A Hf atom (bonded to 6 O at 2.10 to 2.18 Å; 2.2 Å from the defect's centre; 4.1 Å into the orthorhombic Hf0.5Zr0.5O2 from the interface) at an O vacancy (charge +1; spin moment 1 μB; 3.0 Å into the orthorhombic Hf0.5Zr0.5O2 from the interface) in a stack of o-Hf0.5Zr0.5O2(100)/a-SiO2 heterostructure was studied in PBEsol ΔSCF on HSE06 geometries (remark: atoms' shifts narrowly missed their lab check; one small model of the interface; the alloy is an ordered stand-in; the frozen core made Hf's shifts 21% too large in test molecules), where its initial-state part of the Hf 4f shift (relative to the same atom without the defect) equals 0.35 eV and its final-state (screening) part of the Hf 4f shift (relative to the same atom without the defect) equals -0.40 eV. A Hf atom (bonded to 6 O at 2.02 to 2.54 Å; 2.1 Å from the defect's centre; 4.7 Å into the amorphous HfO2 from the interface) at an O vacancy (charge +1; spin moment 1 μB; 3.1 Å into the amorphous HfO2 from the interface) in a stack of a-HfO2/a-Al2O3 stack was studied in PBEsol ΔSCF on HSE06 geometries (remark: atoms' shifts narrowly missed their lab check; one small model of the interface; the frozen core made Hf's shifts 21% too large in test molecules), where its initial-state part of the Hf 4f shift (relative to the same atom without the defect) equals 0.59 eV. A Hf atom (bonded to 6 O at 2.02 to 2.22 Å; 2.4 Å from the defect's centre; 1.5 Å into the monoclinic HfO2 from the interface) at an O vacancy (charge -1; spin moment 1 μB; 0.2 Å into the monoclinic HfO2 from the interface) in a stack of monoclinic HfO2(001) on amorphous SiO2 was studied in PBEsol ΔSCF on HSE06 geometries (remark: atoms' shifts narrowly missed their lab check; one small model of the interface; the frozen core made Hf's shifts 21% too large in test molecules), where its initial-state part of the Hf 4f shift (relative to the mean line inside the monoclinic HfO2 without the defect) equals -0.59 eV and its final-state (screening) part of the Hf 4f shift (relative to the mean line inside the monoclinic HfO2 without the defect) equals -0.34 eV.